With SevenNet-l3i5 (machine-learned potential), we obtain for Sc<sub>2</sub>YAlN<sub>4</sub> in No. 156 a bulk modulus of 120 GPa. With PBEsol, we obtain for InGaAl2P3Sb in #8 a bulk modulus of 71 GPa. Calculations on CaCdSe<sub>2</sub> in No. 166 with PBEsol yield a bulk modulus of 60 GPa. Calculations on HfTi<sub>3</sub>S<sub>3</sub>Se<sub>5</sub> in No. 156 with r2SCAN+D3(BJ) yield a bulk modulus of 38 GPa. With PBEsol, we obtain for Mg2SiGeBi4 in I-4 a bulk modulus of 37 GPa. Calculations on Nb<sub>2</sub>TaVC<sub>2</sub> in No. 8 with PET-OMat-S (machine-learned potential) yield a bulk modulus of 215 GPa. With HSE06, we obtain for ZrAuGa<sub>2</sub> in No. 123 a bulk modulus of 124 GPa. Calculations on LiSrSb in P4/nmm with PBEsol yield a bulk modulus of 36 GPa. Calculations on CdGaF<sub>6</sub> in No. 148 with PET-MAD-S 1.6 (machine-learned potential) yield a bulk modulus of 23 GPa. With BEEF-vdW, we obtain for Ba<sub>2</sub>SeH<sub>2</sub> in No. 164 a bulk modulus of 29 GPa. Calculations on BaSrCaAs<sub>2</sub> in No. 36 with PET-OMAD-S (machine-learned potential) yield a bulk modulus of 31 GPa. With PBEsol, we obtain for InCu<sub>2</sub>Sn<sub>4</sub> in No. 166 a bulk modulus of 66 GPa. With HSE06, we obtain for Zr<sub>8</sub>ZnCdGa<sub>2</sub> in No. 89 a bulk modulus of 105 GPa. Calculations on Ti<sub>2</sub>MoCu in No. 123 with PBEsol yield a bulk modulus of 157 GPa. Calculations on Sc<sub>4</sub>Se<sub>3</sub>STe<sub>2</sub> in No. 5 with PBEsol yield a bulk modulus of 47 GPa. Calculations on Be<sub>2</sub>Mg<sub>2</sub>SeTe<sub>3</sub> in No. 160 with PET-OMat-S (machine-learned potential) yield a bulk modulus of 44 GPa. Calculations on Ti<sub>2</sub>SnGeO<sub>8</sub> in No. 65 with PBEsol yield a bulk modulus of 215 GPa. With PBEsol, we obtain for MgRuSn<sub>2</sub>O<sub>6</sub> in No. 12 a bulk modulus of 136 GPa. With PET-OMat-S (machine-learned potential), we obtain for FeGa in No. 221 a bulk modulus of 166 GPa. Calculations on Zr<sub>3</sub>MoIr<sub>2</sub> in No. 65 with HSE06 yield a bulk modulus of 199 GPa. Calculations on InGa5Sb6 in P31m with PET-OMAD-S (machine-learned potential) yield a bulk modulus of 47 GPa. Calculations on InAlPSb in No. 6 with PBEsol yield a bulk modulus of 59 GPa. With PET-OMat-S (machine-learned potential), we obtain for WGeSi in P4/mmm a bulk modulus of 190 GPa. Calculations on PtAlSi in No. 216 with PBEsol yield a bulk modulus of 159 GPa.